{"formula": "Ba6In4O10TeSe", "sg": "I4/mmm", "xc": "DFT (PBEsol)", "energy of mixing from Ba3In2O5Se and Ba3In2O5Te in the P4/mmm structure [meV/atom]": 3.112}